DFT results

1. m-hafnia, Si–Sr defect pair (SiHf–SrHf), charge -2, atom: Sr with 8 O at 2.27 to 3.13 Å, part of the defect: PBEsol ΔSCF on r2SCAN geometries (remark: such values missed their lab check, which had only other elements) Sr 3d BE shift referenced to the strontium-on-hafnium defect with charge -2 0.58 eV